First-principles data

* Tl₂GeSeTe (P2₁/m, monoclinic): revM06 calculated lowest direct band-gap energy E_dir 2.331 eV
* AlSn₃Cu₂ (Fmm2, orthorhombic), -2.4% uniaxial strain along [010]: r2SCAN meta-GGA min. optical phonon freq. at Γ (imag. as negative) 72.48 1/cm